DFT results

At the r²SCAN level, a neutral v_{Sn} center in Co3BSn (Pm-3m, cubic) (35-atom cell, chemical potentials of the pure elements) (remark: doubtful: the cells may be in different spin or electronic states, so their differences needn't come from the stated change) shows a formation energy of 1.15 eV. According to LDA, a neutral Pt vacancy in CmPt2 (Fd-3m) (24-atom cell, Cm-rich) has a formation energy of 1.20 eV. According to r²SCAN, a neutral Zn vacancy (site 1 of 3) in Pt2Cu3Zn3 (Pmmm) (32-atom cell, from the pure elements) has a formation energy of 1.57 eV. At the PET-OMat-S (machine-learned potential) level, a neutral v_{Te} center (site 2 of 2) in Co3Te4 (R-3m, rhombohedral) (28-atom cell, Co-rich growth conditions) (remark: doubtful: it includes the strain energy of another functional's geometry) shows a formation energy of 1.40 eV. At the GGA-PBEsol level, a neutral v_{S} center (site 2 of 5) in Mg2Pb4S5Se (Pmm2, orthorhombic) (24-atom cell, chemical potentials of the pure elements) shows a formation energy of 2.48 eV. At the r²SCAN level, a neutral Y interstitial in MgY4Te5 (I4/m) (30-atom cell, from the pure elements) shows a formation energy of 2.26 eV. According to GGA-PBEsol, a neutral Ag_{i} center in Fr2AgAuCl6 (I4/mmm, tetragonal) (30-atom cell, chemical potentials of the pure elements) has a formation energy of 0.94 eV. According to PET-OMat-S (machine-learned potential), a neutral v_{P} center (site 3 of 6) in Ta3Nb5P8 (Amm2, orthorhombic) (32-atom cell, chemical potentials of the pure elements) has a formation energy of 4.01 eV. At the r²SCAN+SOC level, a neutral Rh_{Ga} center (12-fold site) in Rh2Ga5 (P-1, triclinic) (28-atom cell, Ga-rich growth conditions) (remark: doubtful: it includes the strain energy of another functional's geometry) shows a formation energy of 2.05 eV. At the TM level, a neutral Pd vacancy in Ba2Pd3In (R-3m) (24-atom cell, from the pure elements) (remark: doubtful: it includes the strain energy of another functional's geometry) shows a formation energy of 1.36 eV. According to r²SCAN, a neutral Si_{Ta} center (site 2 of 2) in Ta2TiSi3C6 (P3m1, trigonal) (36-atom cell, chemical potentials of the pure elements) has a formation energy of -0.21 eV. At the r²SCAN-L level, a neutral Pt_{i} center in Pt5S4Se6 (P-3m1, trigonal) (60-atom cell, chemical potentials of the pure elements) (remark: doubtful: it includes the strain energy of another functional's geometry) shows a formation energy of 1.71 eV. According to optPBE-vdW, a neutral H interstitial in Ti3IrO (I4/mcm) (30-atom cell, from the pure elements) (remark: doubtful: it includes the strain energy of another functional's geometry) has a formation energy of 0.15 eV. At the GGA-PBEsol level, a neutral C_{i} center in Ca2Pd3Au (R-3m, rhombohedral) (24-atom cell, chemical potentials of the pure elements) shows a formation energy of 2.19 eV. According to PET-OMat-S (machine-learned potential), a neutral Co_{Au} center in Sr2CoAuN (P4/mmm, tetragonal) (30-atom cell, chemical potentials of the pure elements) has a formation energy of 2.88 eV. At the SOGGA level, a neutral v_{O} center in lithium manganese(III) oxide (Fddd, orthorhombic) (32-atom cell, chemical potentials of the pure elements) (remark: doubtful: it includes the strain energy of another functional's geometry) shows a formation energy of 4.14 eV. At the optB88-vdW level, a neutral Zn vacancy in BaSrAg2Zn2 (P-3m1) (24-atom cell, from the pure elements) (remark: doubtful: it includes the strain energy of another functional's geometry) shows a formation energy of 0.61 eV. At the WC level, a neutral v_{Rh} center (site 2 of 2) in Ba2Rh (P-3m1, trigonal) (36-atom cell, Ba-rich growth conditions) (remark: doubtful: it includes the strain energy of another functional's geometry) shows a formation energy of -0.39 eV. According to PET-OMat-S (machine-learned potential), a neutral B_{i} center in Sc3AlO (Pm-3m, cubic) (40-atom cell, chemical potentials of the pure elements) has a formation energy of 0.50 eV. At the GGA-PBEsol level, a neutral Mg vacancy (site 2 of 3) in Mg5Zn3O8 (P2/m) (32-atom cell, from the pure elements) shows a formation energy of 8.16 eV. At the HSE06+D3(BJ) level, a neutral Li_{Br} center in Li2PdBr6 (P-31m, trigonal) (27-atom cell, chemical potentials of the pure elements) (remark: doubtful: it includes the strain energy of another functional's geometry) shows a formation energy of -1.64 eV. At the r²SCAN+SOC level, a neutral v_{Y} center in Y2IrPt3Al4 (P-4m2, tetragonal) (40-atom cell, chemical potentials of the pure elements) (remark: doubtful: it includes the strain energy of another functional's geometry) shows a formation energy of 4.31 eV. According to HSE06, a neutral Ga vacancy (site 1 of 3) in Ga5AlP2Sb4 (P1) (24-atom cell, from the pure elements) (remark: doubtful: it includes the strain energy of another functional's geometry) has a formation energy of 3.20 eV. At the r²SCAN level, a neutral Hf interstitial in HfNb5C4 (P-1) (30-atom cell, from the pure elements) (remark: doubtful: a label or description may not fit the structure that was computed) shows a formation energy of 4.94 eV. At the HSE06 level, a neutral v_{Ta} center in Ti5Ta2Pd (Fmm2, orthorhombic) (32-atom cell, chemical potentials of the pure elements) (remark: doubtful: it includes the strain energy of another functional's geometry) shows a formation energy of 1.69 eV. According to AM05, a neutral v_{In} center (site 1 of 2) in Pd3InAs (P1, triclinic) (30-atom cell, chemical potentials of the pure elements) (remark: doubtful: it includes the strain energy of another functional's geometry) has a formation energy of 1.99 eV. According to r²SCAN+SOC, a neutral Sn_{Te} center (next to 1 Sn and 2 Zr) in ZrSnTe4 (Imma, orthorhombic) (24-atom cell, chemical potentials of the pure elements) (remark: doubtful: it includes the strain energy of another functional's geometry) has a formation energy of 1.03 eV. According to GGA-PBEsol, a neutral Y-on-La antisite in La2YPt4Ga3 (C222) (30-atom cell, from the pure elements) has a formation energy of 0.10 eV. At the r²SCAN+D3(BJ)-ATM level, a neutral Zr vacancy in ZrCu4Zn (F-43m) (24-atom cell, from the pure elements) shows a formation energy of 2.83 eV. According to r²SCAN, a neutral v_{Sr} center in SrCa3Pt (Pm-3m, cubic) (40-atom cell, chemical potentials of the pure elements) has a formation energy of 0.82 eV. At the WC level, a neutral v_{Al} center (site 2 of 3) in Sr2Zn3InAl4 (P-4m2, tetragonal) (30-atom cell, chemical potentials of the pure elements) (remark: doubtful: it includes the strain energy of another functional's geometry) shows a formation energy of 1.75 eV. According to BEEF-vdW, a neutral v_{Cu} center (next to 2 In and 6 Sn) in AuCuInSn3 (P3m1, trigonal) (36-atom cell, chemical potentials of the pure elements) (remark: doubtful: it includes the strain energy of another functional's geometry) has a formation energy of -0.10 eV.